DFT results

LiZnP [F-43m] | r2SCAN, on the structure from HSE06 | electronic permittivity in r2SCAN: 8.81